{"compound": "monoclinic hafnium(IV) oxide", "space_group": "P21/c", "system": "S replacing O adjacent to a Hf vacancy defect (SO–VHf), charge -1, spin 1/2, on the O site with 3 Hf at a mean 2.08 Å, about C1 symmetry, nucleus: O with 3 Hf at 2.03 to 2.18 Å, 5.01 Å from the atom with the most spin", "method": "DD-PBE0 on HSE06 geometries", "remark": "this charge is never the stable one", "a_iso(¹⁷O) [MHz]": -2.49, "¹⁷O anisotropic hfi parameter (A∥ − a)/2 [MHz]": -1.60, "atomic spin population (Voronoi partitioning) [electrons]": 0.009}
{"compound": "InMe3 adsorbed on α-cristobalite SiO2(101) with 4.9 Cl per nm²", "system": "coverage 0.61 per nm², intact", "method": "r²SCAN+rVV10", "total Bader charge summed over the adsorbate atoms, net of nuclear charge [e]": 0.01, "ΔE_vac on adsorption [eV]": -0.02}